At the derived from HSE06+D3, and from the Bethe-Salpeter equation (on r2SCAN's bands, from G0W0's gap), with any spin-orbit correction level, C6ON4 in P21/c shows an E_opt (lowest bright exciton, with any SOC correction) of 6.30 eV. According to phonons at Γ and the response to a field (r2SCAN), La2ZnO4 in P42/ncm (temperature: 900, bands: hse06, carriers: electrons, doping: 19) has a DC dielectric constant specified in the AMSET settings of 37.1 and an effective polar optical phonon energy of 58 meV.